Calculated properties

LAK + Boltzmann transport with a constant mean free path predicts that the nickel germanide Ni2Ge (P6_3/mmc) (after r2SCAN structural relaxation) (remark: not checked against measurements; the lattice has imaginary phonons at 295 K in one or more functionals) has a Δρ_⊥/ρ_0 (orbital, averaged over three axes, Bλ = 100 T·nm) of 0.76 %, a Δρ_⊥/ρ_0 (orbital, averaged over three axes, Bλ = 1000 T·nm) of 20 %, a longitudinal orbital magnetoresistance Δρ/ρ at Bℓ = 100 T nm, averaged over three axes of 0.37 % and a longitudinal orbital magnetoresistance Δρ/ρ at Bℓ = 1000 T nm, averaged over three axes of 9.3 %. HSE06 + Boltzmann transport with a constant mean free path gives rock-salt HfC (Fm-3m) (r2SCAN structure) (remark: not checked against measurements) a Δρ_⊥/ρ_0 (orbital, averaged over three axes, Bλ = 100 T·nm) of 1.2 %, a Δρ_⊥/ρ_0 (orbital, averaged over three axes, Bλ = 1000 T·nm) of 56 %, a longitudinal orbital magnetoresistance Δρ/ρ at Bℓ = 100 T nm, averaged over three axes of 0.088 % and a longitudinal orbital magnetoresistance Δρ/ρ at Bℓ = 1000 T nm, averaged over three axes of 1.7 %.